First-principles data

DFT (PBEsol) gives Bi₅SbO₈S in P1, No. 1 a bulk modulus of 19 GPa.

DFT (PBEsol) predicts that InAlB2Sb4 in Pmm2 has a bulk modulus of 67 GPa.

PET-OMAD-S (machine-learned potential) gives ordered GeS₀.₅Se₀.₅ in R3̄m, No. 166 a bulk modulus of 66 GPa.

PET-OMat-S (machine-learned potential) gives ordered Rb₀.₅Cs₀.₂₅K₀.₂₅AgSe in C2/m, No. 12 a bulk modulus of 26 GPa.

DFT (PBEsol) predicts that CdCu₂SiS₂TeSe in P1, No. 1 has a bulk modulus of 72 GPa.

PET-OMat-S (machine-learned potential) gives AuCuY₁₀ in I4/mmm, No. 139 a bulk modulus of 41 GPa.

DFT (PBEsol) gives PbHg₂Sn₃S₆ in P3̄1m, No. 162 a bulk modulus of 45 GPa.

PET-OMat-S (machine-learned potential) predicts that ordered Zn₀.₅Cd₀.₅Ga₂O₄ in F4̄3m, No. 216 has a bulk modulus of 157 GPa.

rigid-ion Morse (force field) predicts that Ca₃Sr₃GeO₈ in C2/m, No. 12 has a bulk modulus of 91 GPa.

DFT (PBEsol) gives SnGaHf₄N₂ in P6̄m2, No. 187 a bulk modulus of 168 GPa.

HSEsol predicts that HfY₂MgO₆ in R3̄, No. 148 has a bulk modulus of 119 GPa.

MACE-MPA-0 (machine-learned potential) predicts that NaLi2Sb in R3m has a bulk modulus of 23 GPa.

DFT (PBEsol) predicts that NaCdCl3 in Pm-3m has a bulk modulus of 36 GPa.

hybrid DFT (HSE06) gives RhCuMnHf in F4̄3m, No. 216 a bulk modulus of 146 GPa.

PET-MAD-S 1.6 (machine-learned potential) gives Ga₂GeSe in I4̄2d, No. 122 a bulk modulus of 61 GPa.

SevenNet-0 (machine-learned potential) predicts that SrBa₂O₃ in Immm, No. 71 has a bulk modulus of 68 GPa.

DFT (PBEsol) predicts that Na₃Br₂Cl in Cmcm, No. 63 has a bulk modulus of 23 GPa.

SevenNet-0+D3(BJ) (machine-learned potential) predicts that BiTlCl₆ in P312, No. 149 has a bulk modulus of 12 GPa.

PET-OMAD-S (machine-learned potential) predicts that NaGeAs in P6₃mc, No. 186 has a bulk modulus of 35 GPa.

Experimentally, Sr (Fm-3m) has a bulk modulus of 12.1 GPa. DFT-LDA gives Sr in Im3̄m, No. 229 a bulk modulus of 14 GPa.

DFT (PBEsol) gives GaV₂C in R3̄m, No. 166 a bulk modulus of 181 GPa.

DFT (PBEsol) gives Zr₂Si₃C₅ in Imm2, No. 44 a bulk modulus of 198 GPa.

PET-OMat-S (machine-learned potential) gives Ti3MoC3N in R3m a bulk modulus of 269 GPa.

DFT (PBEsol) gives La₂S₂Se in Immm, No. 71 a bulk modulus of 51 GPa.